1. tetragonal Pb2TiSnO6 in P4mm: GW (G0W0@PBE) calculated Eg (direct) 3.349 eV
2. orthorhombic TiWAl2Ni2 in Imm2: MACE-MPA-0 (machine-learned potential) lowest zone-center optical phonon frequency (negative if imaginary) 67.76 cm^-1
3. monoclinic ZnSnSe2 in Pm: PBEsol bulk modulus K 35 GPa
4. Bi2Te2Se, nanosheet, -0.75% biaxial strain in its plane: r²SCAN ionization energy 5.61 eV
5. InGaN2 in P4/mmm, at 5 GPa: PBEsol dilatation ΔV/V -2.412 %
6. TaNb2CN2 in Imm2, -2% biaxial strain in the (010) plane: PBE largest N–ligand distance in the first coordination shell 2.261 Å, strain perpendicular to the (010) plane 0.911 %
7. KNaHI in P4mm: SevenNet-l3i5+D3(BJ) (machine-learned potential) V/N 30.9 Å³ per atom
8. cubic ZnMn2Se4 in Fd-3m, +1% uniaxial strain along [001]: PW91 net spin moment 1.13 Bohr magnetons per atom
9. tetragonal ScIrSi3 in I4mm: LDA (remark: doubtful: it includes the strain energy of another functional's geometry) E_form -0.66 eV atom⁻¹
10. NiRh2 in Immm: PBEsol V/N 12.6 Å³ per atom
11. orthorhombic Y3NiC4 in Immm: PBE E_form -0.24 eV atom⁻¹
12. trigonal Mg4GeSiO8 in P3m1, -1.5% biaxial strain in the (0001) plane: HSE06@PBE calculated bandgap energy 5.70 eV
13. HfTi2NbSi4 in Pmmm, -2.4% biaxial strain in the (001) plane: PBE V/N 15.4 Å³ per atom
14. PbTiO2S in P4/mmm, at 5 GPa: PET-OMat-S (machine-learned potential) (remark: without LO-TO splitting) highest phonon wavenumber at q = 0 (without LO–TO splitting) 398 cm^-1
15. δ2-molybdenum mononitride: LDA electronic density of states near the Fermi level (within about 0.2 eV) 0.458 states/eV per atom
16. orthorhombic NbPF in Cmmm: PET-MAD-S 1.6 (machine-learned potential) V/N 16.3 Å³ per atom